[r2SCAN+U] CoTlLiF₆ in No. 102: conduction-band effective mass = 0.67 m_0